Simulation summary

the reaction IrF6* → IrF5* + F* on Ir(111) precovered with 5.8 CO per nm², 1.03 nm² cell | r2SCAN+rVV10//rev-vdW-DF2 (remark: the same calculation in rev-vdW-DF2 missed its lab check on clean surfaces' barriers; it binds differently on the clean surface) | energy of the transition state less that on the clean surface, both relative to the gas -0.12 eV